Computed values

[r2SCAN on HSE06 geometries] alpha-Al2O3 in R-3c, Mg on Al's site next to Zn on Al's site, charge +1, spin 3/2, about C1 symmetry, nucleus: O with 2 Al at 1.85 to 1.93 Å, 1 Mg at 1.95 Å and 1 Zn at 1.98 Å, 4.2 Å from the atom with the most spin (remark: in a test radical the isotropic part was over 25% off the all-electron value): ¹⁷O isotropic hyperfine coupling constant = -16.2 MHz, anisotropic part b of the ¹⁷O hyperfine interaction (A∥ = a_iso + 2b) = -14.1 MHz
[HSE] alpha-quartz SiO2 in P3221, F on O's site next to Hf on Si's site, charge 0, spin 1/2, about C1 symmetry, nucleus: O with 2 Si at 1.61 to 1.62 Å, 1.61 Å from the atom with the most spin (remark: this charge is never the stable one): ¹⁷O isotropic hyperfine coupling constant = -27.8 MHz, anisotropic part b of the ¹⁷O hyperfine interaction (A∥ = a_iso + 2b) = -5.11 MHz, e²qQ/h for ¹⁷O = -5.52 MHz, asymmetry of the EFG tensor = 0.20, net spin within the atom's Voronoi cell = 0.030 electrons, PAW-sphere s spin population of the atom = 0.003 electrons
[r2SCAN on HSE06 geometries] hafnium oxide (HfO2) in #29, Al_Hf–Al_Hf center, charge -1, spin 1/2, about C1 symmetry, nucleus: O with 1 Al at 1.86 Å and 1 Hf at 2.20 Å, with the most spin (remark: this charge is never the stable one; the electron may be partly the host's own; in a test radical the isotropic part was over 25% off the all-electron value): ¹⁷O isotropic hyperfine coupling constant = -89.3 MHz, anisotropic part b of the ¹⁷O hyperfine interaction (A∥ = a_iso + 2b) = -107 MHz
[HSE] HZO (HfZrO4) in #7, N_O–Ta_Hf center, polar orthorhombic phase, Hf and Zr in alternate (001) planes, charge +1, spin 1/2, on the O site with 2 Hf and 1 Zr at a mean 2.11 Å, about C1 symmetry, nucleus: O with 1 Ta at 2.07 Å, 1 Hf at 2.08 Å and 1 Zr at 2.20 Å, 2.64 Å from the atom with the most spin (remark: this charge is never the stable one): ¹⁷O isotropic hyperfine coupling constant = -8.04 MHz, anisotropic part b of the ¹⁷O hyperfine interaction (A∥ = a_iso + 2b) = -6.39 MHz, e²qQ/h for ¹⁷O = 1.92 MHz, asymmetry of the EFG tensor = 0.89, net spin within the atom's Voronoi cell = 0.035 electrons, PAW-sphere s spin population of the atom = 0.001 electrons
[DD-PBE0 on HSE06 geometries] monoclinic zirconia, Ti_Zr–O_i center, charge +1, spin 1/2, about C1 symmetry, nucleus: O with 2 Zr at 2.06 to 2.08 Å and 1 Ti at 2.10 Å, 3.2 Å from the atom with the most spin: ¹⁷O isotropic hyperfine coupling constant = -4.18 MHz, anisotropic part b of the ¹⁷O hyperfine interaction (A∥ = a_iso + 2b) = -3.00 MHz, net spin within the atom's Voronoi cell = 0.017 electrons
[DD-PBE0 on HSE06 geometries] zircon-type hafnium silicate, P_Si–Va_Hf center, charge 0, spin 1/2, about C1 symmetry, nucleus: O with 1 Si at 1.61 Å and 2 Hf at 2.12 to 2.28 Å, 2.75 Å from the atom with the most spin (remark: this charge is never the stable one): ¹⁷O isotropic hyperfine coupling constant = -1.18 MHz, anisotropic part b of the ¹⁷O hyperfine interaction (A∥ = a_iso + 2b) = -3.88 MHz, e²qQ/h for ¹⁷O = -2.90 MHz, net spin within the atom's Voronoi cell = 0.019 electrons